Simulation summary

Q: What does r2SCAN on HSE06 geometries give for an Ag atom occupying an Al lattice site (AgAl) in AlN (aluminum nitride) (charge +1, spin 3/2, about C3v symmetry, nucleus: Al with 4 N at 1.87 to 1.90 Å, 3.13 Å from the atom with the most spin, mean of 3 alike)?
A: The ²⁷Al quadrupolar coupling constant is 4.80 MHz and the net spin within the atom's Voronoi cell is 0.002 electrons.

Task: estimate the DD-PBE0 on HSE06 geometries result for Ge on Al's site next to Mg on Al's site in alpha-Al2O3 (space group R-3c) (charge -1, spin 1/2, about C3 symmetry, nucleus: Al with 6 O at 1.85 to 2.00 Å, 3.53 Å from the atom with the most spin, mean of 3 alike) (remark: this charge is never the stable one).
Answer: ²⁷Al quadrupolar coupling constant -3.75 MHz and net spin within the atom's Voronoi cell 0.002 electrons